{"formula": "Ba4Sc3O10", "sg": "I4/mmm", "case": "Sr substituting for Ba (12-fold site), 1 in 8", "xc": "GGA-PBEsol", "DOS within ~0.4 eV of EF [states/eV per atom]": 0.942}
{"formula": "GaAl4BP6", "sg": "#8", "xc": "PET-MAD-S 1.6+D3(BJ) (machine-learned potential)", "V/N [A^3/atom]": 18.7}
{"formula": "MnAu2Zn", "case": "thin (110)-oriented layer, approx. thickness 9 Å, Pt instead of the outermost Au", "xc": "GGA-PBEsol", "net magnetization [μB per atom]": 1.06}
{"formula": "Nb2Se", "sg": "#129", "case": "2D slab, 2 ML", "xc": "r2SCAN+D3(BJ)", "energy of cleavage [J/m^2]": 0.72}
{"formula": "Li2GeZrSe4", "sg": "P2/m", "case": "Sb substituting for Se (next to 1 Ge, 3 Li and 2 Zr), 1 in 16", "xc": "BLYP", "remark": "doubtful: it includes the strain energy of another functional's geometry", "energy of substitution [eV]": 2.59}
{"formula": "CaTi2O4-type magnesium aluminium oxide", "case": "P on the O site (next to 2 Al and 2 Mg), site fraction 1/40", "xc": "GGA-PBEsol", "total magnetization of the cell [μ_B]": 1, "maximum site-projected spin moment [μ_B]": 0.379}
{"formula": "TaNbCo5Ni", "sg": "P4/mmm", "case": "Fe substituting for Co (next to 8 Co and 4 Nb), 1 in 20", "xc": "PBEsol+DMFT", "maximum long-time d-shell magnetic moment in the paramagnetic phase [μ_B]": 1.129, "maximum instantaneous local moment of a d shell [μ_B]": 2.009}
{"formula": "Cd2HgS2Te", "sg": "I-4m2", "case": "(100) surface, 6.5 Å film", "xc": "LDA", "remark": "doubtful: it includes the strain energy of another functional's geometry", "surface energy σ [J/m^2]": 0.47}